With HSE06, as a correction to r2SCAN+rVV10, we obtain for the (100) surface of KMo2O4F5 (space group Pmn21) a HSE06 ionization potential of 10.13 eV and an electron affinity χ of the lowest-energy surface calculated with HSE06 of 5.65 eV.
Calculations on the (010) surface of double perovskite Ca$_2$MgWO$_6$ (against: GaN) with HSE06, as a correction to r2SCAN (remark: about 1.7 eV less on a face of like energy) yield a HSE06 ionization potential of 8.06 eV and an E$_{vac}$ − E$_C$ (HSE06) of 3.11 eV.
Calculations on the (010) surface of UGeTe$_4$ (space group Cmc2$_1$, no. 36) with HSE06, as a correction to r2SCAN+rVV10 yield a HSE06 ionization potential of 5.30 eV and an electron affinity χ of the lowest-energy surface calculated with HSE06 of 4.15 eV.
Calculations on the (010) surface of CuAlTe2 (space group Pna21) with HSE06, as a correction to r2SCAN+rVV10 yield a HSE06 ionization potential of 5.44 eV and an electron affinity χ of the lowest-energy surface calculated with HSE06 of 3.30 eV.
With HSE06, as a correction to r2SCAN+rVV10, we obtain for the (101) surface of CsCaYTe3 (space group P21/m) a HSE06 ionization potential of 4.68 eV and an electron affinity χ of the lowest-energy surface calculated with HSE06 of 2.69 eV.
With HSE06, as a correction to r2SCAN+rVV10, we obtain for the (101) surface of Mg$_3$WN$_4$ (space group I$\bar{4}$2m, no. 121) (remark: about 2.0 eV more on a face of like energy) a HSE06 ionization potential of 4.83 eV and an E$_{vac}$ − E$_C$ (HSE06) of 0.68 eV.
With HSE06, as a correction to r2SCAN+rVV10, we obtain for the (11-20) surface of SrSnF6 (space group P-31c) (against: CdTe) (remark: about 0.5 eV less on a face of like energy) a HSE06 ionization potential of 11.77 eV and an E$_{vac}$ − E$_C$ (HSE06) of 3.96 eV.
With HSE06, as a correction to r2SCAN+rVV10, we obtain for the (10$\bar{1}$0) surface of Li$_2$SnF$_6$ (space group P$\bar{3}$1m, no. 162) (against: Si) a HSE06 ionization potential of 10.57 eV and an E$_{vac}$ − E$_C$ (HSE06) of 2.72 eV.
Calculations on the (100) surface of Zn$_3$WO$_6$ (space group C2/c, no. 15) with HSE06, as a correction to r2SCAN+rVV10 (remark: about 0.4 eV more on a face of like energy) yield a HSE06 ionization potential of 7.27 eV and an electron affinity χ of the lowest-energy surface calculated with HSE06 of 3.19 eV.
Calculations on the (001) surface of shcherbinaite (V$_2$O$_5$) with HSE06, with the vacuum from r2SCAN+rVV10 yield a HSE06 ionization potential of 9.64 eV and an E$_{vac}$ − E$_C$ (HSE06) of 6.37 eV. As measured, V2O5 (Pmmn) has an electron affinity of 6.46 eV.
Calculations on the (3-1-21) surface of UB6O12 (space group R-3) with HSE06, as a correction to r2SCAN+rVV10 (remark: about 1.4 eV less on a face of like energy) yield a HSE06 ionization potential of 9.75 eV and an electron affinity χ of the lowest-energy surface calculated with HSE06 of 5.96 eV.
Calculations on the (0001) surface of Mg$_3$ZnO$_3$(OH)F (space group P$\bar{3}$m1, no. 164) with HSE06, as a correction to r2SCAN+rVV10 yield a HSE06 ionization potential of 9.91 eV and an electron affinity χ of the lowest-energy surface calculated with HSE06 of 7.77 eV.
With HSE06, as a correction to r2SCAN+rVV10, we obtain for the (111) surface of BaSrZnTeO$_6$ (space group F$\bar{4}$3m, no. 216) (against: water) (remark: from the mean of two faces 0.5 eV apart; about 1.4 eV more on a face of like energy; the crystal distorts in a learned potential) a HSE06 ionization potential of 5.97 eV and an E$_{vac}$ − E$_C$ (HSE06) of 2.99 eV.
Calculations on the (0001) surface of NiSnO3 (space group R-3) with HSE06, as a correction to r2SCAN+U+rVV10 yield a HSE06 ionization potential of 6.63 eV and an electron affinity χ of the lowest-energy surface calculated with HSE06 of 3.20 eV.
With HSE06, as a correction to r2SCAN, we obtain for the (31$\bar{1}$) surface of Hf$_2$ZrO$_6$ (space group P2$_1$/c, no. 14) (against: InP) a HSE06 ionization potential of 7.89 eV and an E$_{vac}$ − E$_C$ (HSE06) of 2.49 eV.
With HSE06, as a correction to r2SCAN+rVV10, we obtain for the (110) surface of In3AlAs4 (space group P-43m) a HSE06 ionization potential of 5.40 eV and an electron affinity χ of the lowest-energy surface calculated with HSE06 of 4.17 eV.
With HSE06, as a correction to r2SCAN+rVV10, we obtain for the (001) surface of Cu$_2$CdGeTeSe$_3$ (space group Cm, no. 8) (remark: from the mean of two faces 0.3 eV apart) a HSE06 ionization potential of 5.12 eV and an E$_{vac}$ − E$_C$ (HSE06) of 4.33 eV.
With HSE06, as a correction to r2SCAN+rVV10, we obtain for the (100) surface of CdZnO$_2$ (space group Pna2$_1$, no. 33) a HSE06 ionization potential of 6.59 eV and an E$_{vac}$ − E$_C$ (HSE06) of 4.98 eV.
Calculations on the (010) surface of La$_2$HfTaO$_7$F (space group P$\bar{1}$, no. 2) (against: GaN) with HSE06, as a correction to r2SCAN yield a HSE06 ionization potential of 7.85 eV and an E$_{vac}$ − E$_C$ (HSE06) of 2.07 eV.
Calculations on the (201) surface of LaIrO$_3$ (space group Pnma, no. 62) with HSE06, as a correction to r2SCAN+rVV10 (remark: about 1.0 eV more on a face of like energy) yield a HSE06 ionization potential of 3.94 eV and an electron affinity χ of the lowest-energy surface calculated with HSE06 of 1.61 eV.
With HSE06, as a correction to r2SCAN+rVV10, we obtain for the (010) surface of GaVI$_2$Cl (space group Cmcm, no. 63) (against: Si) a HSE06 ionization potential of 5.11 eV and an E$_{vac}$ − E$_C$ (HSE06) of 2.37 eV.
Calculations on the (100) surface of InSbO$_2$F$_4$ (space group P2$_1$/c, no. 14) with HSE06, as a correction to r2SCAN+rVV10 (remark: from the mean of two faces 1.5 eV apart) yield a HSE06 ionization potential of 9.05 eV and an electron affinity χ of the lowest-energy surface calculated with HSE06 of 5.94 eV.
With HSE06, as a correction to r2SCAN+rVV10, we obtain for the (0001) surface of Na2SrO2 (space group P-3m1) a HSE06 ionization potential of 3.26 eV and an E$_{vac}$ − E$_C$ (HSE06) of -1.08 eV.
Calculations on the (0001) surface of W$_3$MoSe$_8$ (space group P$\bar{6}$m2, no. 187) with HSE06, as a correction to r2SCAN+rVV10 yield a HSE06 ionization potential of 5.03 eV and an E$_{vac}$ − E$_C$ (HSE06) of 3.86 eV.